* Al₄Te₂SeS in P3m1, trigonal, +3% equibiaxial strain in (0001): B3PW91 computed energy gap 1.79 eV